DFT results

compound  symmetry  case  theory  result  expt.
tetragonal GaAlS₂  I4/mcm  -  LAK  cell volume per atom 23 A^3/atom  -
C14 TiCr2  P63/mmc  at 6 GPa  r2SCAN  lattice parameter along the a axis 4.814 angstrom; unit-cell parameter c 7.709 angstrom; theoretical density 6.519 g/cm³; average nearest-neighbour interatomic distance 2.496 angstrom; distance from chromium to the closest atom in its first coordination shell 2.359 angstrom; maximum first-shell bond length around chromium 2.816 angstrom  TiCr2 (hexagonal, high-temperature form, P63/mmc) at ambient pressure: a = 4.9, c = 7.927 Å
monoclinic Sn₃Pb₃S₂Te₄  Pm  +1% strain applied along the [100] axis  HSE06  maximum first-shell bond length around tin 3.554 angstrom  -
trigonal zinc monosulfide  P3m1  biaxial ε∥ = -0.8%, (112̄0) plane  PBEsol  orientationally averaged effective hole mass (harmonic average) 0.394 m_0; strain energy Es 1.315 meV atom⁻¹; average in-plane stress (σxx + σyy)/2 (tensile > 0) -1.161 GPa  unstrained ZnS (phase not stated): hole mass = 0.58 m_e (300 K, zincblende and wurtzite not distinguished)